{"compound": "H-capped 4H-SiC(000-1) with 3.1 H per nm² swapped for Cl (one H on every top C before exchange)", "system": "reaction H(surface) + HCl(g) → Cl(surface) + H2(g), 0.98 nm² cell", "method": "RPBE//r2SCAN+rVV10", "remark": "r2SCAN+rVV10 missed its lab check on metals; on the hexagonally stacked one of this polytype's two terraces", "mean reaction energy (from zero up to this coverage) [eV]": 0.99, "mean reaction energy (from 1.0 per nm² up to this coverage) [eV]": 1.01}
{"compound": "Ge(110), with one H on each top Ge atom, after replacing 4.4 H per nm² by Br", "system": "reaction H(surface) + HBr(g) → Br(surface) + H2(g), 1.36 nm² cell", "method": "RPBE//r2SCAN+rVV10", "remark": "r2SCAN+rVV10 missed its lab check on metals", "mean reaction energy (from zero up to this coverage) [eV]": -0.51, "mean reaction energy (from 2.2 per nm² up to this coverage) [eV]": -0.41}
{"compound": "initially bare Si(111), with adatoms and rest atoms (2×2), after adsorbing 11.7 F per nm²", "system": "reaction HF(g) → F(surface) + 1/2 H2(g), 1.53 nm² cell", "method": "rev-vdW-DF2//r2SCAN+rVV10", "remark": "r2SCAN+rVV10 missed its lab check on metals; a rebuilt layer, which a real surface needn't reach", "mean reaction energy (from zero up to this coverage) [eV]": -1.72}
{"compound": "clean Mo(100) surface after uptake of 20.2 H atoms/nm²", "system": "reaction H(g) → H(surface), 0.79 nm² cell", "method": "RPBE//r2SCAN+rVV10", "remark": "r2SCAN+rVV10 missed its lab check; r2SCAN+rVV10's magnetism here may be an artefact", "mean reaction energy (from zero up to this coverage) [eV]": -2.76}
{"compound": "clean Ir(100) surface after uptake of 13.6 Cl atoms/nm²", "system": "reaction 1/2 Cl2(g) → Cl(surface), 1.18 nm² cell", "method": "r2SCAN+rVV10", "remark": "this method missed its lab check; a rebuilt layer, which a real surface needn't reach", "mean reaction energy (from zero up to this coverage) [eV]": -1.59, "mean reaction energy (from 10.2 per nm² up to this coverage) [eV]": -0.58}
{"compound": "initially bare W(110), after adsorbing 14.2 Br per nm²", "system": "reaction HBr(g) → Br(surface) + 1/2 H2(g), 0.85 nm² cell", "method": "RPBE//r2SCAN+rVV10", "remark": "r2SCAN+rVV10 missed its lab check; a rebuilt layer, which a real surface needn't reach", "mean reaction energy (from zero up to this coverage) [eV]": -0.48}
{"compound": "initially clean α-Al2O3(1-102) slab in which 1.6 oxygen atoms per nm² have each been exchanged for 2 Cl", "system": "reaction O(surface) + 2 HCl(g) → 2 Cl(surface) + H2O(g), 1.22 nm² cell", "method": "(RPA+rSE)@PBEsol//r2SCAN+rVV10", "remark": "not checked against measurements; a rebuilt layer, which a real surface needn't reach", "mean reaction energy (from zero up to this coverage) [eV]": -1.09}
{"compound": "clean Ru(10-10) surface after uptake of 2.2 Cl atoms/nm²", "system": "reaction Cl(g) → Cl(surface), 0.92 nm² cell", "method": "rev-vdW-DF2//r2SCAN+rVV10", "remark": "r2SCAN+rVV10 missed its lab check; its electronic state is in doubt; r2SCAN+rVV10's magnetism here may be an artefact", "mean reaction energy (from zero up to this coverage) [eV]": -4.04}
{"compound": "rearranged form of bare C54-TiSi2(001), after adsorbing 11.5 S per nm²", "system": "reaction S(g) → S(surface), 1.57 nm² cell", "method": "RPBE//r2SCAN+rVV10", "remark": "not checked against measurements; a rebuilt layer, which a real surface needn't reach", "mean reaction energy (from zero up to this coverage) [eV]": -4.00}
{"compound": "(10-10) surface of GaN, capped with one NH2 per top-layer Ga and one H per top-layer N, in which 4.1 NH2 per nm² have been replaced by Br", "system": "reaction NH2(surface) + 1/2 Br2(g) → Br(surface) + 1/2 N2(g) + H2(g), 0.99 nm² cell", "method": "rev-vdW-DF2//r2SCAN+rVV10", "remark": "not checked against measurements", "mean reaction energy (from zero up to this coverage) [eV]": -0.62}
{"compound": "fluorinated monoclinic HfO2(001), with 7.6 bridging F per nm², after replacing 1.9 O per nm² by 2 F each", "system": "reaction O(surface) + 2 HF(g) → 2 F(surface) + H2O(g), 1.05 nm² cell", "method": "RPBE//r2SCAN+rVV10", "remark": "not checked against measurements; a rebuilt layer, which a real surface needn't reach; the starting surface has a lower form", "mean reaction energy (from zero up to this coverage) [eV]": -1.34, "mean reaction energy (from 0.9 per nm² up to this coverage) [eV]": -1.27}
{"compound": "hydroxylated (111) surface of MgO bearing 13.1 bridging OH groups per nm², following replacement of 3.3 of these groups per nm² with fluorine", "system": "reaction OH(surface) + 1/2 F2(g) → F(surface) + 1/2 O2(g) + 1/2 H2(g), 0.92 nm² cell", "method": "rev-vdW-DF2//r2SCAN+rVV10", "remark": "not checked against measurements", "mean reaction energy (from zero up to this coverage) [eV]": -1.17}
{"compound": "clean Pd(111) surface after uptake of 15.3 O atoms/nm²", "system": "reaction 1/2 O2(g) → O(surface), 0.79 nm² cell", "method": "r2SCAN+rVV10", "remark": "this method missed its lab check; a rebuilt layer, which a real surface needn't reach; its electronic state is in doubt; r2SCAN+rVV10's magnetism here may be an artefact", "mean reaction energy (from zero up to this coverage) [eV]": -0.93, "mean reaction energy (from 11.5 per nm² up to this coverage) [eV]": -0.77}
{"compound": "initially clean ZrN(100) after adsorption of 19.1 H atoms per nm²", "system": "reaction H(g) → H(surface), 0.84 nm² cell", "method": "r2SCAN+rVV10", "remark": "not checked against measurements; a rebuilt layer, which a real surface needn't reach", "mean reaction energy (from zero up to this coverage) [eV]": -2.43}
{"compound": "α-quartz SiO2(10-10) with 7.6 vicinal silanols per nm², after replacing 7.6 OH per nm² by F", "system": "reaction OH(surface) + 1/2 F2(g) → F(surface) + 1/2 O2(g) + 1/2 H2(g), 1.31 nm² cell", "method": "RPBE//r2SCAN+rVV10", "remark": "not checked against measurements", "mean reaction energy (from zero up to this coverage) [eV]": -0.62}
{"compound": "diamond(111), with one H on each top C atom, after adsorbing 13.7 H per nm²", "system": "reaction H(g) → H(surface), 0.88 nm² cell", "method": "rev-vdW-DF2//r2SCAN+rVV10", "remark": "r2SCAN+rVV10 missed its lab check on metals; a rebuilt layer, which a real surface needn't reach", "mean reaction energy (from zero up to this coverage) [eV]": -2.22}
{"compound": "clean Nb(110) surface after uptake of 9.8 S atoms/nm²", "system": "reaction H2S(g) → S(surface) + H2(g), 0.92 nm² cell", "method": "rev-vdW-DF2//r2SCAN+rVV10", "remark": "r2SCAN+rVV10 missed its lab check; a rebuilt layer, which a real surface needn't reach", "mean reaction energy (from zero up to this coverage) [eV]": -2.75}
{"compound": "initially clean AlN(10-10) after adsorption of 8.6 Cl atoms per nm²", "system": "reaction HCl(g) → Cl(surface) + 1/2 H2(g), 0.93 nm² cell", "method": "RPBE//r2SCAN+rVV10", "remark": "not checked against measurements; a rebuilt layer, which a real surface needn't reach", "mean reaction energy (from zero up to this coverage) [eV]": -0.55}
{"compound": "initially clean TiO2-terminated tetragonal SrTiO3(001) slab with 7.4 HCl per square nanometre adsorbed", "system": "reaction HCl(g) → HCl(surface, split or whole), 1.21 nm² cell", "method": "HSE06//r2SCAN+rVV10", "remark": "not checked against measurements; a rebuilt layer, which a real surface needn't reach", "mean reaction energy (from zero up to this coverage) [eV]": -1.33, "mean reaction energy (from 5.0 per nm² up to this coverage) [eV]": -1.00}
{"compound": "clean bixbyite Y2O3(111) with 3.1 O/nm² exchanged for S", "system": "reaction O(surface) + 1/2 S2(g) → S(surface) + 1/2 O2(g), 1.94 nm² cell", "method": "HSE06//r2SCAN+rVV10", "remark": "not checked against measurements", "mean reaction energy (from zero up to this coverage) [eV]": 1.52}
{"compound": "initially clean InP(110) after adsorption of 5.4 Br atoms per nm²", "system": "reaction HBr(g) → Br(surface) + 1/2 H2(g), 1.47 nm² cell", "method": "r2SCAN+rVV10", "remark": "this method missed its lab check on metals; a rebuilt layer, which a real surface needn't reach", "mean reaction energy (from zero up to this coverage) [eV]": -1.24}
{"compound": "clean Au(111) surface after uptake of 3.4 O atoms/nm²", "system": "reaction O(g) → O(surface), 0.87 nm² cell", "method": "RPBE//r2SCAN+rVV10", "remark": "r2SCAN+rVV10 missed its lab check; a rebuilt layer, which a real surface needn't reach", "mean reaction energy (from zero up to this coverage) [eV]": -2.64}
{"compound": "initially bare rutile GeO2(110), after replacing 0.9 O per nm² by 2 F each", "system": "reaction O(surface) + F2(g) → 2 F(surface) + 1/2 O2(g), 1.07 nm² cell", "method": "r2SCAN+rVV10", "remark": "not checked against measurements; sensitive to the slab's thickness", "mean reaction energy (from zero up to this coverage) [eV]": -4.82}
{"compound": "reconstructed clean β-Si3N4(0001) surface after replacement of 2.7 N atoms per nm² with 3 Br each", "system": "reaction N(surface) + 3/2 Br2(g) → 3 Br(surface) + 1/2 N2(g), 1.50 nm² cell", "method": "rev-vdW-DF2//r2SCAN+rVV10", "remark": "not checked against measurements; a rebuilt layer, which a real surface needn't reach; its edge-sharing tetrahedra may be unusually reactive", "mean reaction energy (from zero up to this coverage) [eV]": -5.04}
{"compound": "clean Ta(110) surface after uptake of 19.6 O atoms/nm²", "system": "reaction O(g) → O(surface), 0.92 nm² cell", "method": "rev-vdW-DF2//r2SCAN+rVV10", "remark": "r2SCAN+rVV10 missed its lab check; a rebuilt layer, which a real surface needn't reach", "mean reaction energy (from zero up to this coverage) [eV]": -7.70}
{"compound": "initially clean GaAs(110) after adsorption of 13.3 O atoms per nm²", "system": "reaction H2O(g) → O(surface) + H2(g), 1.35 nm² cell", "method": "RPA@PBEsol//r2SCAN+rVV10", "remark": "r2SCAN+rVV10 missed its lab check on metals; a rebuilt layer, which a real surface needn't reach", "mean reaction energy (from zero up to this coverage) [eV]": -0.05}
{"compound": "initially bare anatase TiO2(001), after replacing 5.5 O per nm² by 2 Cl each", "system": "reaction O(surface) + Cl2(g) → 2 Cl(surface) + 1/2 O2(g), 1.28 nm² cell", "method": "rev-vdW-DF2//r2SCAN+rVV10", "remark": "not checked against measurements; a rebuilt layer, which a real surface needn't reach; the starting surface has a lower form", "mean reaction energy (from zero up to this coverage) [eV]": -0.35}
{"compound": "surface formed by adsorbing HCl on bare Cu2O(111) at an areal density of 14.5 nm⁻²", "system": "reaction HCl(g) → HCl(surface, split or whole), 1.24 nm² cell", "method": "HSE06//r2SCAN+rVV10", "remark": "not checked against measurements; a rebuilt layer, which a real surface needn't reach", "mean reaction energy (from zero up to this coverage) [eV]": -1.19, "mean reaction energy (from 9.7 per nm² up to this coverage) [eV]": -0.79}
{"compound": "initially bare HfN(100), after adsorbing 29.4 F per nm²", "system": "reaction HF(g) → F(surface) + 1/2 H2(g), 0.81 nm² cell", "method": "rev-vdW-DF2//r2SCAN+rVV10", "remark": "not checked against measurements; a rebuilt layer, which a real surface needn't reach; the slab may be too thin", "mean reaction energy (from zero up to this coverage) [eV]": -1.42}
{"compound": "initially clean RuAl(110) after adsorption of 12.0 O atoms per nm²", "system": "reaction 1/2 O2(g) → O(surface), 1.00 nm² cell", "method": "RPBE//r2SCAN+rVV10", "remark": "r2SCAN+rVV10 missed its lab check; a rebuilt layer, which a real surface needn't reach; r2SCAN+rVV10's magnetism here may be an artefact", "mean reaction energy (from 8.0 per nm² up to this coverage) [eV]": -3.06}
{"compound": "reconstructed clean β-Ga2O3(010) surface after replacement of 7.3 O atoms per nm² with 2 F each", "system": "reaction O(surface) + 2 HF(g) → 2 F(surface) + H2O(g), 1.37 nm² cell", "method": "r2SCAN+rVV10", "remark": "not checked against measurements; a rebuilt layer, which a real surface needn't reach", "mean reaction energy (from 5.1 per nm² up to this coverage) [eV]": -1.53}
{"compound": "hydroxylated rutile SnO2(110) slab (OH_t = 4.7 nm⁻², OH_b = 4.7 nm⁻²) after OH→Br exchange of 7.0 nm⁻²", "system": "reaction OH(surface) + HBr(g) → Br(surface) + H2O(g), 1.29 nm² cell", "method": "RPBE//r2SCAN+rVV10", "remark": "not checked against measurements; sensitive to the slab's thickness", "mean reaction energy (from zero up to this coverage) [eV]": 0.01, "mean reaction energy (from 4.7 per nm² up to this coverage) [eV]": 0.32}